Computed values

With r²SCAN+rVV10, we obtain for a free-standing (101) slab of polar orthorhombic (Pca21) HfO<sub>2</sub> with 8 cation layers (c as polar axis, peroxo groups on both surfaces from 3 additional O per 36 Å² on each) (remark: not checked against measurements; it may have no barrier to the lower form; only metastable) a percentage change from bulk in the separation of cation layers 7 and 8 (labelled from the positively polarised face) of -2.3 %.